NbZn2Ga (P4/mmm) / r2SCAN / shear modulus G: 89 GPa / Young's modulus: 221 GPa
InGa3O6 (Cm) / r2SCAN / maximum directional lattice thermal conductivity at 300 K from the Boltzmann transport equation with r2SCAN: 5.80 W/(m K)
C40 tantalum digermanide (11-20) / PBEsol / E_surf: 1.7 J/m²
NaMg4Ag5 (P4/mmm) / r2SCAN / formation enthalpy: -0.1 eV atom⁻¹
LiNiTiO4 (Imma) / r²SCAN+U / shear modulus G: 68 GPa / Young's modulus: 174 GPa
Mg3SeS2 (Cc) / HSE06 / formation enthalpy: -1.5 eV atom⁻¹
Ta2SnC (10-12) (P63/mmc) / r2SCAN / workfunction: 3.9 eV
ottemannite tin sesquisulfide / a thermal average over PBEsol's bands (fitted to HSE06's) / hole conductivity effective mass (HSE06 bands): 0.839 mₑ